Simulation summary

DFT-PBE gives Se substituting for N in Zr2CN in R-3m (1 in 7) (remark: doubtful: it includes the strain energy of another functional's geometry) a substitution energy E<sub>sub</sub> of 3.27 eV.

DFT-r2SCAN gives Ti substituting for Zr in ZrSnS4 in P-3m1 (1 in 4) (remark: doubtful: it includes the strain energy of another functional's geometry) a substitution energy E<sub>sub</sub> of 1.12 eV.

DFT-PBEsol predicts that the point defect Li<sub>Mg</sub> (3-fold site) in trigonal AsIMg<sub>2</sub> in P3m1 (1 in every 18, with -0.75% equibiaxial strain parallel to (0001) in the ordered crystal's frame) has a substitution energy E<sub>sub</sub> of 0.94 eV.

MACE-MPA-0+D3(BJ) (machine-learned potential) predicts that Zn substituting for In in beta-InSe in P63/mmc (1 in 16) has a substitution energy E<sub>sub</sub> of 0.43 eV.

SevenNet-0 (machine-learned potential) gives the point defect Cl<sub>O</sub> in cubic rhenium trioxide (substitution level 1/24) a substitution energy E<sub>sub</sub> of 2.34 eV.

DFT (LDA) predicts that the point defect O<sub>N</sub> (next to 1 Ge and 2 Si) in tetragonal GeN<sub>8</sub>Si<sub>5</sub> in I-4 (substitution level 1/16) (remark: doubtful: it includes the strain energy of another functional's geometry) has a substitution energy E<sub>sub</sub> of -0.03 eV.

DFT-PBEsol gives the point defect Sb<sub>W</sub> in trigonal MoS<sub>3</sub>TeW in P3m1 (substitution level 1/4) (remark: doubtful: it includes the strain energy of another functional's geometry) a substitution energy E<sub>sub</sub> of 4.52 eV.

PET-OMAD-S (machine-learned potential) predicts that the point defect Au<sub>Pd</sub> in cubic PdPtSi in F-43m (substitution level 1/8) has a substitution energy E<sub>sub</sub> of 1.36 eV.

DFT-PBEsol gives the point defect Pb<sub>Ga</sub> (site 2 of 2) in rhombohedral GaLu<sub>3</sub>O<sub>6</sub> in R-3 (substitution level 1/4) a substitution energy E<sub>sub</sub> of 4.45 eV.

DFT-PBE gives the point defect In<sub>Ge</sub> (site 5 of 5) in triclinic Ge<sub>5</sub>Si<sub>7</sub> in P1 (substitution level 1/10) (remark: doubtful: it includes the strain energy of another functional's geometry) a substitution energy E<sub>sub</sub> of 1.21 eV.

DFT-PBEsol gives Si substituting for B (site 1 of 4) in B12AsP in R3m (1 in 48) a substitution energy E<sub>sub</sub> of 3.83 eV.

DFT-PBEsol predicts that W substituting for Ta (site 1 of 2) in YLuTa2O8 in C2 (1 in 4) has a substitution energy E<sub>sub</sub> of 3.59 eV.

r2SCAN+rVV10 predicts that the point defect As<sub>Se</sub> (next to 6 Sb) in rhombohedral GeSb<sub>2</sub>Se<sub>4</sub> in R3m (substitution level 1/16) (remark: doubtful: it includes the strain energy of another functional's geometry) has a substitution energy E<sub>sub</sub> of 0.85 eV.

DFT-PBE predicts that N substituting for Se (next to 3 Pt) in SnPtSe4 in P-3m1 (1 in 16) (remark: doubtful: it includes the strain energy of another functional's geometry) has a substitution energy E<sub>sub</sub> of 3.79 eV.

DFT-r2SCAN predicts that the point defect Mn<sub>Ti</sub> (site 2 of 2) in orthorhombic Si<sub>8</sub>TaTi<sub>3</sub> in C222 (substitution level 1/6) (remark: doubtful: it includes the strain energy of another functional's geometry) has a substitution energy E<sub>sub</sub> of 1.63 eV.

DFT-PBEsol gives the point defect As<sub>Ge</sub> in rhombohedral GeRu<sub>4</sub>Si<sub>3</sub> in R3 (substitution level 1/4) a substitution energy E<sub>sub</sub> of 0.51 eV.

MACE-MPA-0 (machine-learned potential) gives the point defect Al_Mg (next to 1 S and 3 Se) in Mg3SSeTe in P3m1 (1 in 12) a substitution energy E<sub>sub</sub> of 1.75 eV.

r2SCAN+rVV10 gives the point defect Br<sub>S</sub> (site 3 of 3) in triclinic Pb<sub>3</sub>S<sub>2</sub>Se in P-1 (substitution level 1/12) (remark: doubtful: it includes the strain energy of another functional's geometry) a substitution energy E<sub>sub</sub> of -0.07 eV.

DFT-PBEsol predicts that the point defect Na<sub>Ta</sub> in trigonal N<sub>3</sub>NbTaV in P3m1 (substitution level 1/4) (remark: doubtful: it includes the strain energy of another functional's geometry) has a substitution energy E<sub>sub</sub> of 4.40 eV.

MACE-MPA-0 (machine-learned potential) predicts that the point defect Ga<sub>Si</sub> in orthorhombic GeSiTi in F222 (substitution level 1/12) has a substitution energy E<sub>sub</sub> of 0.25 eV.

DFT-PBEsol predicts that C substituting for N (site 4 of 8) in SiGe5N8 in Pm (1 in 16) has a substitution energy E<sub>sub</sub> of 2.89 eV.

DFT-PBE predicts that Au substituting for Ni in TiNiSn in I-4m2 (under +0.75% of biaxial strain in the (001) plane, 1 in 8) has a substitution energy E<sub>sub</sub> of 0.80 eV.

DFT-r2SCAN predicts that the point defect Ga<sub>Si</sub> (site 1 of 2) in tetragonal LuNbO<sub>8</sub>Si<sub>2</sub> in I-4m2 (substitution level 1/6) (remark: doubtful: it includes the strain energy of another functional's geometry) has a substitution energy E<sub>sub</sub> of 6.32 eV.

TPSS predicts that the point defect Hf<sub>Y</sub> in hexagonal HSeY in P-6m2 (1 in every 8, with +0.5% equibiaxial strain parallel to (0001) in the ordered crystal's frame) (remark: doubtful: it includes the strain energy of another functional's geometry) has a substitution energy E<sub>sub</sub> of 2.80 eV.